Task: estimate the RPBE result for the (100) InGaTe5 surface [#82] (15.9 Å film).
Answer: CBM depth below vacuum 4.31 eV

Task: estimate the HSE06@PBE result for a sheet of ordered SnS1.5Se0.5 [#26] (2 layers) (remark: doubtful).
Answer: CBM depth below vacuum 5.39 eV